Calculated properties

Zn3InScO6 (R3m), +3% uniaxial strain along [11-20], other dimensions held / DFT (PBEsol) / harmonic mean of the directional hole effective masses: 1.540 mₑ / strain energy per atom: 7.390 meV atom⁻¹ / uniaxial stress (tension positive): 6.543 GPa
rock-salt RbCl (Fm-3m) / RPBE / harmonic mean of the directional hole effective masses: 2.344 mₑ
La2YAlO6 (P4/mmm) / LAK (remark: doubtful) / harmonic mean of the directional hole effective masses: 0.691 mₑ
trigonal Al4YBN6 (P3m1), under 6 GPa / DFT (r2SCAN) (remark: doubtful) / harmonic mean of the directional hole effective masses: 0.960 mₑ
monoclinic SnZr2Pb3O9 (Pm) / DFT (r2SCAN) / harmonic mean of the directional hole effective masses: 0.829 mₑ
orthorhombic MgSiN2 (Pna21), +2% uniaxial strain along [100] / DFT (PBEsol) / harmonic mean of the directional hole effective masses: 1.387 mₑ / strain energy per atom: 3.103 meV atom⁻¹ / uniaxial stress (tension positive): 4.814 GPa
cubic barium titanium oxide / DFT (LDA) (remark: doubtful) / harmonic mean of the directional hole effective masses: 1.180 mₑ
orthorhombic ordered Zr0.5Ti0.5O2 (Cmmm), (001) plane strained biaxially by +2% / DFT (PBEsol) / harmonic mean of the directional hole effective masses: 2.528 mₑ
monoclinic GeSi2O6 (C2) / DFT (PBE) (remark: doubtful) / harmonic mean of the directional hole effective masses: 3.424 mₑ
PbSc2B2Se7 (R32) / DFT (r2SCAN) (remark: doubtful) / harmonic mean of the directional hole effective masses: 1.278 mₑ
InGaO3 (R32), +1% biaxial strain in the (0001) plane / DFT (PBEsol) (remark: doubtful) / harmonic mean of the directional hole effective masses: 2.034 mₑ
cubic LaAlO3 (Pm-3m), +4.5% biaxial strain in the (111) plane, other dimensions held / DFT (PBEsol) / harmonic mean of the directional hole effective masses: 0.998 mₑ / strain energy per atom: 62.83 meV atom⁻¹ / average in-plane stress (σxx + σyy)/2 (tensile > 0): 18.74 GPa
CdF2, sheet, +3.2% uniaxial strain along a shortest lattice vector / DFT (PBEsol) (remark: doubtful) / harmonic mean of the directional hole effective masses: 2.155 mₑ
InGaS2 (P63mc), -1.5% biaxial strain in the (0001) plane / r2SCAN+D3(BJ) / harmonic mean of the directional hole effective masses: 0.432 mₑ / strain energy per atom: 4.428 meV atom⁻¹ / average in-plane stress (σxx + σyy)/2 (tensile > 0): -1.928 GPa
Na2O (Fm-3m), +3% shear strain between [001] and [110] / optB88-vdW (remark: doubtful) / harmonic mean of the directional hole effective masses: 1.311 mₑ
kochkarite (Bi4PbTe7) / GLLB-SC / harmonic mean of the directional hole effective masses: 0.094 mₑ